Calculated properties

Formula & System & Functional & Remark & Result \\
\hline
ZrO2:(Y,Ta) in the polar Pca2₁ phase, on 12.5% and 12.5% of cation sites respectively & unstressed, one Zr24Y4Ta4O64 special quasi-random structure, single-domain, long axis labelled 1, positive 3 along the polarization relative to the fluorite parent phase & r²SCAN+rVV10 & not checked against measurements & piezoelectric strain constant d33 -3.4 pm/V; piezoelectric strain constant d31 -3.9 pm/V; piezoelectric strain constant d32 -2.7 pm/V; piezoelectric strain constant d15 -3.5 pm/V; piezoelectric strain constant d24 9.1 pm/V; substrate-clamped piezoelectric response d33,f along c -5.35 pm/V \\
wurtzite Al0.75Sc0.25N containing 12.5 at.% indium relative to total cations & zero stress, single Al30Sc12In6N48 SQS, monodomain state & LDA & the same calculation in r2SCAN+rVV10 missed its lab check & piezoelectric strain constant d33 16.3 pm/V; piezoelectric strain constant d31 -6.3 pm/V; piezoelectric strain constant d15 -3.7 pm/V; substrate-clamped piezoelectric response d33,f along c 9.26 pm/V \\